Within TASK, interstitial carbon near the interface between nitrided SiO2 and 4H-SiC(11-20) (7.3 Å deep in the 4H-SiC at interface 2, +2 charge state bonded to 1 C + 2 Si, -2 charge state bonded to 1 C + 3 Si) (remark: one site in one model; the same calculation in HSE06 missed its lab check) is found to have an effective U for charge state +1 of 0.49 eV, an effective U for charge state 0 of 0.99 eV and an effective U for charge state -1 of 0.26 eV.